{"formula": "MgCdHg2S4", "sg": "P4mm", "xc": "PBEsol+D3(BJ)", "remark": "doubtful: it includes the strain energy of another functional's geometry", "enthalpy of formation [eV/atom]": -0.63}
{"formula": "SnTiO3", "sg": "I4/m", "xc": "r2SCAN", "ρ_calc [g/cc]": 4.953, "average distance from each atom to its closest neighbor [Å]": 1.897, "lattice parameter a [Å]": 12.39, "lattice parameter c [Å]": 3.750, "mean bond length between the Sn site and its 5 nearest neighbours [Å]": 2.408}
{"formula": "ZnInBiTe", "sg": "R3m", "xc": "PBEsol", "density of states within about 0.2 eV of the Fermi energy [states/eV per atom]": 0.041}
{"formula": "Hg4SeS3", "sg": "Cmmm", "xc": "SevenNet-0 (machine-learned potential)", "volume [Å3/atom]": 22.5}
{"formula": "V6WMn", "sg": "Cmmm", "xc": "r2SCAN", "volume [Å3/atom]": 13.2}
{"formula": "Ti3Si5C8", "sg": "P3m1", "case": "on the lattice of Zr3Si5C8", "xc": "r2SCAN", "reciprocal of the direction-averaged inverse hole effective mass [m_0]": 0.630}
{"formula": "Zn3BN3", "sg": "P4/mmm", "xc": "SevenNet-l3i5 (machine-learned potential)", "enthalpy of formation [eV/atom]": -0.04}
{"formula": "FeCo5Al4", "sg": "P4/mmm", "case": "at 5 GPa", "xc": "PBEsol+SOC", "net magnetization [μ_B/atom]": 0.50}
{"formula": "HfZr3Se12", "sg": "Cm", "case": "-1.5% uniaxial strain along [010]", "xc": "r2SCAN+D3(BJ)", "computed E_g^dir [eV]": 0.747}
{"formula": "MgAu2Ga", "sg": "Fm-3m", "xc": "PET-OMat-S (machine-learned potential)", "enthalpy of formation [eV/atom]": -0.39}
{"formula": "Tl2PBi", "sg": "I-42d", "xc": "r2SCAN", "enthalpy of formation [eV/atom]": 0.19}
{"formula": "Ga2SeS", "sg": "P2_1/m", "xc": "GLLB-SC", "computed band gap [eV]": 2.29}